First-principles data

crystal  symmetry  system  theory  remark  result
β-Si3N4(0001) with surface densities of 6.0 nm⁻² for NH2 and 6.0 nm⁻² for NH  -  band of the symmetric C-H stretch of CH3 bonded to N (mixed with the C-H stretch of CH3 bonded to N; 2 modes per cell) at the reacting site after the step N-H* + Mo(NtBu)2(NMe2)2 → N-Mo(NtBu)2(NMe2)* + HNMe2, 1.5 nm² supercell  r2SCAN+rVV10  the product may have lower forms  average length of the bonds undergoing the stretching vibration 1.102 angstrom; Cartesian interatomic force constant along the bond 27.3 eV/Å²; contribution of the assigned motion to the band 78 %
4H-SiC(0001) with one OH on every top-layer Si atom  -  ordered monolayer of the silanetriol C6H8O3Si (O-H* + R-Si(OH)3 → O-Si(OH)2R* + H2O, R = phenyl), 3.49 molecules per square nanometre, with 2 in the computational cell  rev-vdW-DF2  not checked against measurements; on the hexagonally stacked one of this polytype's two terraces; the silanes aren't cross-linked  energy change per molecule on reaction of the gas with the uncoated surface (negative if energy is released) -0.59 eV; reaction energy per unit area relative to the uncoated surface and gas-phase molecules (negative = favorable) -2.1 eV/nm²
aqueous-phase oxidation of SiH(OH)2-GeH3 (a model cluster for SiGe) with H2SO5 at the Si-Ge bond  -  3 extra waters included explicitly, relative to the preassociated etchant at 1 M, multistep oxidation path  ωB97M-V/C-PCM//B3LYP-D4  this method missed its lab check; in ωB97M-V/SMD it lies below a neighboring minimum, so is no barrier from that side  G(TS2) − G(separated reactants) for H transfer at 25 °C 45.4 kJ mol⁻¹
corundum-type gallium sesquioxide  -  N_O defect, charge state +5, off-site N (interstitial–vacancy-like), free-carrier scattering neglected, defect concentration 1×10²⁰ cm⁻³  r2SCAN + T-matrix and Boltzmann transport  this method missed its lab check on dopants that give free carriers; the defect's scattering is probably a little low  average phonon-defect scattering rate at 1.5 THz due to force-constant changes only 19 ns⁻¹; average phonon-defect scattering rate at 2 THz due to force-constant changes only 74 ns⁻¹; average phonon-defect scattering rate at 3 THz due to force-constant changes only 410 ns⁻¹; average phonon-defect scattering rate at 4 THz due to force-constant changes only 270 ns⁻¹; average phonon-defect scattering rate at 6 THz due to force-constant changes only 260 ns⁻¹; average phonon-defect scattering rate at 8 THz due to force-constant changes only 280 ns⁻¹
CH3CH2I adsorbed on Ir(111) precovered with 3.1 acac per nm²  -  1.61 nm² cell, acac: acetylacetonate  optB88-vdW//rev-vdW-DF2  the same calculation in rev-vdW-DF2 missed its lab check on clean surfaces; the layer has a lower arrangement that the search missed; the search may have missed a lower arrangement of the layer  binding energy to the surface (negative if bound) -0.51 eV
Cl-terminated Si0.5Ge0.5(100)-(2×1) (one Cl per dimer atom)  -  O atom (in Cl2MoO2; bonded to Mo, and to Si of the surface) of reacted MoO2Cl2 (turned into Cl3MoO2 (with Cl from the slab, on Si)), areal coverage of 0.82 per square nanometer  r2SCAN on r2SCAN+rVV10 geometries  one random arrangement of the alloy; other products may be lower  ground-state QTAIM charge of O -1.31 e
amorphous Ga-Zn oxide (Ga:Zn = 1:2)  -  H atom (neighbours Ga at 1.62 Å (which has 3 O), Zn at 1.97 Å (3 O); nearest O at 2.76 and 2.85 Å) at an O vacancy holding one H (charge 0; as H on metal; the missing O was bonded to 1 Ga and 3 Zn; nearest metals Ga at 2.0 Å, Zn at 2.0 Å, Zn at 2.3 Å, Zn at 2.4 Å and Ga at 3.6 Å)  HSE06 on r2SCAN geometries  not checked against measurements; a learned potential made the glass; this form is never the stable one in HSE06  ¹H Fermi contact hyperfine coupling 33 MHz; smallest-magnitude principal value of the ¹H hyperfine tensor 29.3 MHz; middle eigenvalue of the ¹H hyperfine matrix (ordered by magnitude) 30.5 MHz; A_max(¹H) (hyperfine principal value of largest magnitude) 39.0 MHz
elementary step CHNHC* → CHNC* + H* at the Co/Si-terminated (110) surface of CoSi2  -  -  rev-vdW-DF2  -  dTS(N-H), breaking bond 1.51 angstrom; abs(ν_imag) at the TS, rigid slab 1013 1/cm; net QTAIM charge on the adsorbate in the transition state -2.09 e; E_ZPE(TS) − E_ZPE(IS) -0.21 eV
zinc-blende ZnS  F-43m  Ti_Zn defect, total magnetic moment 0 μB for q = +2 and 1 μB for q = +1  HSE  -  (+/2+) defect level above the top of the valence band 0.63 eV; (+/2+) defect level below the bottom of the conduction band 2.75 eV
non-crystalline In–Ga–Zn oxide with [In]:[Ga]:[Zn] = 3:1:1  -  In atom (bonded to 5 O; to 6 O without the defect; 2.65 Å from the defect) at interstitial H (charge +1; as a hydroxyl; nearest metals Zn at 2.3 Å, Zn at 2.5 Å, In at 2.6 Å, In at 2.8 Å and In at 2.8 Å)  HSE06 on r2SCAN geometries  such values missed their lab check, which had only other elements; a learned potential made the glass; includes a lasting rearrangement of the glass; the sign means little, as η is near 1  C_Q(¹¹⁵In) 212 MHz
hydroxylated monoclinic HfO2(-111) surface (2.3 terminal OH/nm², 2.3 bridging OH/nm²)  -  C atom (in CH3Cl2Si; bonded to 3 H and Si) of reacted SiMeCl3 (split into CH3Cl2Si (on Hf and O) and Cl (on Hf)), areal coverage of 0.76 per square nanometer  r2SCAN ΔSCF on r2SCAN+rVV10 geometries  its lab check passed, but had no case like this; other products may be lower  C 1s binding energy (referenced to the vacuum level of the adsorbate-free surface, calibrated to one measured line) 289.52 eV
InGaZnO4 (indium gallium zinc oxide)  P2/m  Sb_Ga defect, Ga and Zn ordered in rows, charge 0, atom: O with 1 Sb at 2.02 Å, 2 Zn at 2.02 Å and 1 Ga at 2.30 Å, 2.0 Å from the defect  r2SCAN ΔSCF  such values missed their lab check  O 1s BE shift referenced to the same crystallographic site in the pristine host 0.06 eV; O 1s BE shift referenced to the mean over O sites in the pristine host 0.14 eV; initial-state term of ΔEB(O 1s) (defective minus perfect crystal, same site) 0.37 eV; final-state contribution to the O 1s core-level shift relative to the same site in the perfect crystal -0.31 eV
Hf0.25Zr0.75O2 (Pca2₁) doped with Si at 3.12% of the cation sublattice  -  zero stress, one Zr24Hf7SiO64 special quasirandom structure (SQS)  HSE  not checked against measurements  tr(ε∞)/3 4.58
interstitial H near the interface of Si3N4 on GaN(1-100)  -  2.2 Å into the GaN from interface 2, bonded to 1 N at charge +1, bonded to 3 Ga at charge -1  HSE  one site in one model; its rebonding leaves an atom further out short of a bond; the defect moves or rebonds away from this site; the H stays a proton, with its electrons on the stack's own atoms; this method missed its lab check  a_iso (69Ga, atom with the most spin, q = 0) 3219.6 MHz
gaseous VPhCl3⁺  -  singlet, cation of: trichloro(phenyl)vanadium  ωB97X-D3(BJ)  -  Hirshfeld atomic charge of V 0.44 e; summed Hirshfeld atomic charges of the phenyl ligand 0.37 e; least positive Hirshfeld partial charge among the chlorine atoms 0.05 e; maximum Cl partial atomic charge (Hirshfeld) 0.08 e
alpha-aluminum(III) oxide  R-3c  Ge_Al-Ge_Al, charge +1, spin 1/2, about C3 symmetry, nucleus: Ge with 6 O at 1.87 to 1.94 Å, part of the defect, 2.84 Å from the atom with the most spin  PBEsol on HSE06 geometries  this charge is never the stable one; the isotropic part lacks core polarization  isotropic hyperfine coupling A_iso of the ⁷³Ge nucleus 1.12 MHz; b(⁷³Ge) (hyperfine tensor with A∥ = a + 2b) -0.14 MHz